| Crystal | Space group | Method | Highest zone-centre vibration of the computed cell [cm⁻¹] |
|---|---|---|---|
| Pd2Te2IBr3 | Pm, no. 6 | rVV10 | 200.6 |